compound  symmetry  case  theory  remark  result
one Ag adatom at the triangular-microfaceted B step of the Ir(111) surface  -  -  transition-state theory on RPBE with r2SCAN+rVV10's prefactor  the same calculation in r2SCAN+rVV10 missed its lab check on barriers  Γ<sub>hop</sub> per path for step descent at 25 °C 6e+07 s⁻¹; Γ<sub>hop</sub> per path for step descent at 100 °C 4.5e+08 s⁻¹; Γ<sub>hop</sub> per path for step descent at 250 °C 4.6e+09 s⁻¹; Γ<sub>hop</sub> per path for step descent at 400 °C 1.6e+10 s⁻¹
w-aluminum nitride  -  Pt substitutional on Al (PtAl), charge +1, spin 1, about C3v symmetry, nucleus: Pt with 4 N at 2.03 to 2.05 Å, part of the defect and with the most spin  HSE  transition-metal guests' couplings missed their lab check; the orbital term is left out, and may be large  ¹⁹⁵Pt dipolar hyperfine constant A<sub>dip</sub> (A<sub>∥</sub> = A<sub>iso</sub> + 2A_dip) -238 MHz
InGaZnO<sub>4</sub> (IGZO)  P2/m, monoclinic  Ir substitutional on Ga (IrGa), Ga and Zn ordered in rows, charge 0, spin 1, about Cs symmetry, nucleus: Ga with 5 O at 1.86 to 2.21 Å, 3.39 Å from the atom with the most spin, mean of 2 alike  PBEsol on HSE06 geometries  -  ⁶⁹Ga nuclear quadrupole coupling eQV_zz/h 11.4 MHz; ∫(ρ↑ − ρ↓) dV over the atom's Voronoi cell 0.015 electrons
dissociation of adsorbed HCl into adsorbed Cl and H on the Si-terminated CoSi<sub>2</sub>(111) surface precovered with 5.4 N per nm²  -  1.12 nm² cell  harmonic transition-state theory on r2SCAN+rVV10//rev-vdW-DF2  the same calculation in rev-vdW-DF2 missed its lab check on clean surfaces' barriers; the surface itself rearranges; the layer rearranges into a lower form than its reference; counts from the reactant's rearranged layer; may include a further rebuilding of the surface; the layer is metastable  common logarithm of the rate constant of the back reaction in s⁻¹ per site, at 300 °C and unit coverages 1.8
γ-InSe in space group R3m with Cl on 2% of its Se sites, N(Cl) = 3.4×10²⁰ cm⁻³  -  bulk layered crystal, periodic array of neutral dopants, site beside 3 In (in its layer's upper half, along z), at the undoped r2SCAN+rVV10 lattice, no spin-orbit coupling  TASK on r2SCAN+rVV10 geometries  the same calculation in HSE06 missed its lab check; the sampled k-points may miss some valleys  increase in the optical gap ΔE<sub>g</sub>,opt (undoped host, equal electron density in jellium) 0.739 eV; optical effective mass for the same electron doping modelled by a uniform neutralising background instead of dopants 0.361 m₀; unscreened plasma frequency of the undoped host with the same number of electrons in a jellium background 1.14 eV
HfZrO<sub>4</sub> (HZO)  Pc, monoclinic  complex of a H interstitial defect and an Al substitutional on Hf (H<sub>i</sub>–Al<sub>Hf</sub>), polar orthorhombic phase, Hf and Zr in alternate (001) planes, charge -1, spin 1/2, about C1 symmetry, nucleus: Zr with 7 O at 2.07 to 2.25 Å, 3.54 Å from the atom with the most spin  PBEsol on HSE06 geometries  hardly checked against measurements for such a metal; this charge is never the stable one; the orbital term is left out, and may be large; the isotropic part lacks core polarization  anisotropic component (A∥ − A<sub>iso</sub>)/2 of the ⁹¹Zr hyperfine tensor 1.95 MHz
monoclinic hafnia  P2<sub>1</sub>/c, monoclinic  Ag interstitial defect (Ag<sub>i</sub>), charge 0, spin 1/2, about C1 symmetry  HSE  this charge is never the stable one  total spin population on the Ag atoms 0.22 electrons; total spin population on the Hf atoms 0.39 electrons; total spin population on the O atoms 0.39 electrons
4H-silicon carbide  P6<sub>3</sub>mc, hexagonal  complex of a vanadium substitutional on Si and a Be substitutional on Si, 4H polytype, charge -2, spin 1/2, on the hexagonal site of Si and the quasi-cubic site of Si, about Cs symmetry, nucleus: C with 3 Si at 1.85 to 1.88 Å and 1 V at 1.98 Å, 1.98 Å from the atom with the most spin, mean of 2 alike  PBEsol on HSE06 geometries  -  isotropic ¹³C hyperfine coupling constant -12.0 MHz; ¹³C anisotropic hyperfine parameter b (A∥ = a + 2b) 1.06 MHz; ∫(ρ↑ − ρ↓) dV over the atom's Voronoi cell 0.004 electrons
an α-In2Se3-type monolayer of In2Te3  -  lowest form kept from a search in a 1×1 cell, on the polar form's lattice, space group P3m1  r2SCAN+rVV10  not checked against measurements; only roughly relaxed, and may have returned to the polar or another known form  total-energy difference E − E(polar) 0.00 meV per 5-atom cell; absolute potential difference between the vacua on its two sides 1.00 V; thickness d (outermost atomic plane to outermost atomic plane) 7.35 Å
amorphous SiO<sub>2</sub> surface with OSiMe3 and OH coverages of 2.1 and 2.1 nm⁻², respectively  -  etch step (*O)3Si(OSi(CH3)3) + HF(g) + H2O(g) → (*O)2SiF(OSi(CH3)3) + *OH + H2O(g) (HF breaking the Si-O back bond, with H2O as the proton's relay), at the Si that starts bonded to O at 1.59, O at 1.61, O at 1.65 and O at 1.65 Å, whose 1.61 Å bond breaks, 1.45 nm² cell  HSE06-D3(BJ)//r2SCAN+rVV10 with a ωB97M-V cluster correction  not checked against measurements; one patch of a glass that a learned potential made; one site of one small amorphous model  coadsorption energy E<sub>coads</sub> of both reactant molecules (negative = bound) -1.04 eV; energy of reaction for infinitely separated reactants and products -0.10 eV; E(adsorbed products) − E(separated reactants) -0.53 eV
polar Pca2_1 Hf<sub>0.5</sub>Zr<sub>0.5</sub>O<sub>2</sub>(001) slab between the (111) faces of two vanadium electrodes shorted together  -  8 cation planes thick, ordered alloy, bcc V strained to fit the film, abrupt single-domain model, polarization counted from cubic fluorite  RPBE on r2SCAN+rVV10 geometries  the same calculation in HSE06 missed its lab check; an electrode reconstructed  electron Schottky barrier height with polarization pointing away from the interface 0.92 eV; E<sub>C</sub> − E<sub>F</sub> at the interface that the polarisation points towards 1.13 eV; p-type Schottky barrier with polarisation pointing away from the interface 3.23 eV; depth of the valence-band maximum below the electrode Fermi level (P toward the interface) 3.02 eV
TiN (titanium nitride)  Fm-3m, cubic  C interstitial defect (C<sub>i</sub>), another low site, C takes a site of N and pushes that atom out, C next to 1 N, host N displaced off the lattice sites, 0.44 Å from the nearest ideal N site  r²SCAN  not checked against measurements  relative energy above the r2SCAN lowest-energy site, where C has 1 N nearest neighbors and host N atoms are relaxed off their lattice sites, no ZPE 0.15 eV
a free-standing (0001) film of 7 cation layers cut from wurtzite (P63mc) GaN  -  2×2 cell, with 3 × (OH⁻ added on the positive face and H⁺ added on the negative face), doped with 1 Sc for Ga per 35 Å² cell, dopants in the outermost cation layer at the polarization's negative face  r2SCAN on r2SCAN+rVV10 geometries  not checked against measurements  solution energy (taking up rock-salt ScN and giving off wurtzite GaN) 1.236 eV per Sc
Cd-site-doped CdTe (F-43m) with 4.5×10²⁰ Cu atoms per cm³ (3.12% of that sublattice)  -  periodic array of neutral dopants, at the undoped r2SCAN+rVV10 lattice, no spin-orbit coupling  LAK on r2SCAN geometries  the same calculation in HSE06 missed its lab check  calculated doping-induced band gap change between the host-like band edges -0.115 eV
unpassivated Pt(111) surface  -  reaction F* + SiF3* → SiF4 (ligand's removal by a reducing agent's fragment; following SiF4 → SiF3* + F*; the grafted Si is bonded to one Pt of the surface), 1.07 nm² cell  r2SCAN+rVV10  not checked against measurements; its electronic state is in doubt  reaction energy with products at infinite separation -0.61 eV; energy of reaction to the adsorbed products (desorption not included) 0.03 eV
amorphous multicomponent oxide with In, Ga and Zn cations in a mole ratio of 5:1:6  -  O atom (bonded to 1 In and 2 Zn at 1.86 to 2.12 Å), defect-free, quenched sample 5  r²SCAN  such values missed their lab check; a learned potential made the glass  C_Q(¹⁷O) 4.97 MHz; EFG asymmetry parameter η 0.32